Calculated properties

Ag4Br4SSr4Te3 (space group I4mm) by PET-OMAD-S (machine-learned potential) (remark: doubtful: the cell and its end members may not have kept one structure) → energy of mixing from SrAgTeBr and SrAgSBr in the P4/nmm structure -1.640 meV/atom
Ag2Br2SSr2Te (space group Imma) by DFT-r2SCAN (remark: doubtful: the cell and its end members may not have kept one structure) → energy of mixing from SrAgTeBr and SrAgSBr in the P4/nmm structure 11.04 meV/atom